- Sr3HgF8 (space group Pm-3m, #221): HSE (remark: doubtful: it includes the strain energy of another functional's geometry) ΔH_mix relative to SrF2 (Fm-3m) and HgF2 (Fm-3m) 6.434 meV per atom